Simulation summary

Within r²SCAN+rVV10, the etch step (*Si)2SiCl2 + F2(g) → (*Si)SiCl2F + *SiF (F2 breaking the Si-Si back bond; once the site has reacted with 1 Cl2) on Si(111) whose top-layer Si atoms each carry one Cl (surface area of 1.15 nm² per cell) (remark: an adsorbed atom starts beneath the surface; includes the strain of a crowded layer; other bonds change too) is found to have a zero-point energy correction to the reaction energy, from separated reactants to product of 0.07 eV.